DFT results

[r²SCAN+rVV10] monoclinic Ba4SnAt4 [C2/m, monoclinic]: hull distance = 11 meV atom⁻¹, mass density = 5.52 g/cc, formation enthalpy with spin-orbit coupling = -1.385 eV/atom